Calculated properties

formula  method  remark  thermochemical threshold energy at 0 K [eV]
gas-phase dissociative electron attachment e⁻ + Se(NEtMe)(OH) → Se(NEtMe) + OH⁻  r2SCAN-D4//ωB97X-D3(BJ)  not checked against measurements  0.84
O⁻ + Cr(OH)⁺ ion-pair channel of gas-phase CrO(OH) under electron impact  CCSD(T)//ωB97X-D3(BJ)  not checked against measurements; some of this molecule's thresholds have a large triples correction  11.80
Br⁻ + SiH⁺ ion-pair channel of gas-phase SiHBr under electron impact  PBE0-D3(BJ)//ωB97X-D3(BJ)  not checked against measurements  8.57
gas-phase dissociative electron attachment e⁻ + AlMe2(OMe) → AlMe(OMe) + CH3⁻  B2GP-PLYP-D3(BJ)//ωB97X-D3(BJ)  not checked against measurements  3.48
gas-phase reaction e + SbClBr → SbBr + Cl⁺ + 2e  ωB97M-V//ωB97X-D3(BJ)  not checked against measurements  16.18
the gas-phase ion-pair formation e⁻ + Zr(NMe2)2(OH)2 → Zr(NMe2)(OH)2⁺ + NMe2⁻ + e⁻  ωB97M-V//ωB97X-D3(BJ)  not checked against measurements  9.05
Ru⁻ + NH3 channel in DEA to Ru(NH3) in the gas phase  CCSD(T)//ωB97X-D3(BJ)  not checked against measurements; a ground state's spin is unsure; an atom's spin-orbit lowering may be too small  -0.63
I-loss channel forming AsOI⁻ in DEA to gaseous AsOI2  r2SCAN-D4//ωB97X-D3(BJ)  not checked against measurements  -1.36
gas-phase dissociative electron attachment e⁻ + TeCl(NHMe) → Te(NHMe)⁻ + Cl  CCSD(T)//ωB97X-D3(BJ)  not checked against measurements  1.14
the gas-phase ion-pair formation e⁻ + TiCp2Cl2 → TiCpCl2⁺ + Cp⁻ + e⁻  B2GP-PLYP-D3(BJ)//ωB97X-D3(BJ)  not checked against measurements  8.51
F⁻ + In(OH)⁺ ion-pair channel of gas-phase InF(OH) under electron impact  CCSD(T)//ωB97X-D3(BJ)  not checked against measurements  8.62
the gas-phase ion-pair formation e⁻ + HfCl(NH3) → HfCl⁻ + NH3⁺ + e⁻  B2GP-PLYP-D3(BJ)//ωB97X-D3(BJ)  not checked against measurements  10.87